Computed values

NiAl (CsCl prototype), Σ3 (112)[1-10] symmetric tilt grain boundary, W on Ni site, one impurity atom per 0.80 nm²
functional: GGA-PBEsol
remark: not checked against measurements
change in Griffith work of interfacial separation per solute atom (Rice-Wang, negative if embrittling), solute kept at the site where cleavage finds it: 0.84 eV

Pb solute at the Σ9(221)[1-10] STGB in fcc Cu, one impurity atom per 0.77 nm²
functional: r2SCAN meta-GGA
remark: only its sign was checked against measurements
change in Griffith work of interfacial separation per solute atom (Rice-Wang, negative if embrittling), solute kept at the site where cleavage finds it: -1.79 eV
change in the Griffith work of interfacial separation due to the solute (solute left at the site where cleavage finds it): -0.37 J/m2

C substituting for Si at the coincidence interface of tetragonal WSi2(110) with Si-terminated 3C-SiC(111), one solute atom per 0.71 nm², matched at 4:9 surface cells, rotated by 0.2°, SiC strained by -1.7% and -2.5%
functional: GGA-PBEsol
remark: the same calculation in r2SCAN missed its lab check; an idealized interface, with no sites tried inside the SiC; a lower, rearranged form isn't counted
Rice-Wang embrittlement energy per solute atom, signed negative for embrittlers and positive for cohesion enhancers, solute ending up on the WSi2 fracture surface: -0.22 eV

tantalum substituted for silicon at the (112)[1-10] symmetrical tilt grain boundary in C11b-structured MoSi2, one impurity atom per 0.82 nm²
functional: r2SCAN meta-GGA
remark: not checked against measurements
change in Griffith work of interfacial separation per solute atom (Rice-Wang, negative if embrittling), solute kept at the site where cleavage finds it: 0.66 eV
change in the Griffith work of interfacial separation due to the solute (solute left at the site where cleavage finds it): 0.13 J/m2
surface binding energy of the solute with respect to a substitutional site in bulk MoSi2, solute left in place on cleavage, negative for binding: -1.50 eV